compound & space group & case & functional & remark & result \\
\hline
LiH$_2$OCl & Pmma, no. 51 & S-for-Cl substitution (S$_{\mathrm{Cl}}$), 1 in 8 & DSH & - & calculated occupied-unoccupied gap 4.540 eV; net spin magnetic moment per cell 1 Bohr magnetons; maximum local spin moment 0.556 Bohr magnetons \\
RhPd$_4$Ni$_4$ intermetallic & I4/mmm, no. 139 & (110) face, 22.4 Å film & DFT-r2SCAN & - & calculated bandgap 0.00 eV \\
CuZn2P2O8 & P-1 & - & TASK & - & maximum local spin moment 0.682 Bohr magnetons \\
LaIrAl$_3$ intermetallic & I4mm, no. 107 & (100) face, 10.7 Å film & DFT-HSE06 & doubtful: it includes the strain energy of another functional's geometry & specific surface energy 1.42 J/m² \\
SrFe$_2$NAs & Cmcm, no. 63 & - & PBEsol+DMFT & - & largest long-lived d-shell local moment in the paramagnetic state 0.635 Bohr magnetons; instantaneous d-shell moment (maximum over sites) 1.930 Bohr magnetons; ratio of the quasiparticle effective mass to the band mass 1.778 \\
InWO4F & C2/m & - & DFT-HSE06 & - & lattice parameter a 9.284 Å; lattice constant b 7.112 Å; c lattice constant 8.773 Å \\
In$_4$Al$_4$PNAs$_6$ & I$\bar{4}$2m, no. 121 & - & WC & doubtful: it includes the strain energy of another functional's geometry & heat of formation -0.29 eV/atom \\
Nb$_2$Te (niobium telluride) & P4/nmm, no. 129 & 2D form, 2 layers & r2SCAN+D3(BJ)-ATM & - & cleavage energy E$_{cl}$ 0.46 J/m² \\
Al$_2$TeSe$_4$ & I4/m, no. 87 & P-for-Se substitution (P$_{\mathrm{Se}}$), 1 in 16 & MS2 & doubtful: it includes the strain energy of another functional's geometry & ΔE$_{sub}$ 1.86 eV \\
YPdAl$_5$ intermetallic & P4/mmm, no. 123 & In-for-Pd substitution (In$_{\mathrm{Pd}}$), 1 in 4 & SG4 & - & DOS within ~0.4 eV of E$_F$ 0.353 states/eV per atom \\
Cd2Hg2STe3 & Cm & (010) surface, 4.5 Å film & DFT-HSE06 & - & calculated min. direct gap 2.327 eV \\
MnFeAl$_2$ intermetallic & Cmcm, no. 63 & neutral vacancy on the Fe sublattice (V$_{\mathrm{Fe}}$), 32-atom cell, from the pure elements & DFT-r2SCAN & doubtful & defect formation energy 0.17 eV \\